LiScC [F-43m] | HSE | calculated band gap 1.73 eV
MgIrGa [I4mm, #107] | GGA-PBEsol (remark: without LO-TO splitting) | highest zone-center phonon frequency 322 cm-1
Y3ZrN4 [Cmmm] | r2SCAN+rVV10 (remark: doubtful: it includes the strain energy of another functional's geometry) | formation energy -2.11 eV/atom
AgGaCl3Br [P1, #1], -2% [100] uniaxial strain | r²SCAN | lowest optical phonon at the zone centre (negative if imaginary) 25.72 cm⁻¹
Rb3CO3F [P63/m] | SG4 | calculated band gap 3.44 eV
GeSi5 [P3m1, #156], pressurized to 0.5 GPa | HSE | volume 20.3 Å³/atom
CrB-type scandium monosilicide | DFT-LDA | density of states within about 0.2 eV of the Fermi level 0.521 states/eV per atom | mean Fermi velocity 4.179 10⁵ m/s
Rb2PdOSe [Imm2], +1.8% shear strain between [010] and [001] | GGA-PBEsol | calculated smallest direct gap 1.426 eV
RbPCl6 [C2/m] | AM05 | calculated band gap 1.93 eV
molybdenum monoboride [I41/amd, #141], -0.8% (100) biaxial strain | r2SCAN+rVV10+SOC | density of states within about 0.2 eV of the Fermi level 0.315 states/eV per atom | energy relative to the unstrained cell 2.708 meV/atom | mean in-plane stress, positive in tension -5.326 GPa
CsCdZn3As3 [Pmm2, #25] | r2SCAN+rVV10 | formation energy -0.36 eV/atom
ordered In0.75Ga0.25Se0.5S0.5 [R3m, #160], (0001)-plane biaxial strain: +2%, cell clamped out of plane | N12-SX | calculated band gap 1.26 eV
HfNbAg [P4/nmm, #129] | HSE03 | density of states within about 0.2 eV of the Fermi level 0.680 states/eV per atom
SrYPb4 [I-4m2, #119] | HISS | volume 33.2 Å³/atom
Re3C [P-6m2] | rVV10 | density of states within about 0.4 eV of the Fermi level 0.419 states/eV per atom
chalcopyrite CuGaSe2 [I-42d] | r2SCAN0 | calculated smallest direct gap 2.228 eV; vs experiment: band gap 1.67 eV (chalcopyrite)
ordered Mg0.5Cd0.25Hg0.25Se [Pm, #6], (100)-plane biaxial strain: +1.5%, cell clamped out of plane | GGA-PBEsol (remark: without LO-TO splitting) | highest zone-center phonon frequency 285 cm-1
ordered Rb0.5K0.5ClF [Cmcm, #63] | GGA-PBEsol | mean electron effective mass 1.42 m_e
PtPd2 [P-3m1, #164] | PBEsol+DMFT | largest lasting moment of a d shell in the paramagnet 0.100 μB | largest instantaneous moment of a d shell 0.725 μB | mass enhancement of the quasiparticles 1.121
BaMgOPo [P63mc, #186], +3% (0001) biaxial strain | GGA-PBEsol | lowest optical phonon at the zone centre (negative if imaginary) 37.90 cm⁻¹
Y4S3O4 [Amm2, #38] | RS-DDH | calculated band gap 3.35 eV
Mg2BeHgTe4 [P-42m, #111] | r2SCAN+D3(BJ) | volume 30.5 Å³/atom
Au2SiTe3 [Cmc21, #36] | SCAN+rVV10 | formation energy 0.01 eV/atom
La2ScGa2 [Immm, #71] | GGA-PBEsol | longitudinal speed of sound in a polycrystal 3.763 km/s | transverse speed of sound in a polycrystal 1.942 km/s | elastic Debye temperature 219.8 K